At the PBEsol on r²SCAN geometries level, Ag on Ta's site in amorphous Ni50Ta50 (mean over sites) (remark: not checked against measurements; a learned potential made the glass; only 2 sites gave a value; sites were chosen for an easy hop of the host's atom) shows a vacancy binding energy, E$_{b}$, with a neighbouring Ta vacancy (positive if attractive) of 0.12 eV and a ΔE‡ for the hop into a neighboring Ta vacancy of 0.18 eV. According to PBEsol on r²SCAN geometries, an Nb atom occupying an Ta site in amorphous Ta$_{40}$W$_{35}$Si$_{25}$ (mean over sites) (remark: not checked against measurements; a learned potential made the glass; only 2 sites gave a value; sites were chosen for an easy hop of the host's atom) has a vacancy binding energy, E$_{b}$, with a neighbouring Ta vacancy (positive if attractive) of 0.05 eV, a ΔE‡ for the hop into a neighboring Ta vacancy of 0.83 eV and a vacancy-mechanism activation energy referenced to Ta self-diffusion, ΔE$_{m}$ − E$_{b}$ with E$_{b}$ positive for attraction of -0.10 eV. According to RPBE on r²SCAN geometries, an Na atom occupying an Ta site in amorphous Ta$_{50}$N$_{32}$O$_{18}$ (mean over sites) (remark: not checked against measurements; a learned potential made the glass; only 2 sites gave a value; sites were chosen for an easy hop of the host's atom) has a vacancy binding energy, E$_{b}$, with a neighbouring Ta vacancy (positive if attractive) of 0.03 eV and a vacancy-mechanism activation energy referenced to Ta self-diffusion, ΔE$_{m}$ − E$_{b}$ with E$_{b}$ positive for attraction of -1.69 eV.